First-principles data

At the HSE06 (relaxed in HSE06) + transition-state theory with r2SCAN prefactors level, interstitial H in amorphous In-Sn oxide (In:Sn = 5:1) (remark: a learned potential made the glass; the activation energy is too high, to judge by measurements on In-Ga-Zn oxides) shows a SD over samples of the activation energy for defect diffusion (charge +1, 100–400 °C) of 0.11 eV.

At the HSE06 (relaxed in HSE06) + transition-state theory with r2SCAN prefactors level, a-In-Ga-Zn-O (In:Ga:Zn = 10:1:1) containing an H_i defect (remark: a learned potential made the glass; the activation energy is too high, to judge by measurements) shows a SD over samples of the activation energy for defect diffusion (charge +1, 100–400 °C) of 0.15 eV.

According to HSE06 (relaxed in HSE06) + transition-state theory with r2SCAN prefactors, O vacancy in amorphous In–Zn–O with a cation ratio In:Zn of 1:3 (remark: a learned potential made the glass; not checked against measurements) has a SD over samples of the activation energy for defect diffusion (charge +2, 100–400 °C) of 0.20 eV.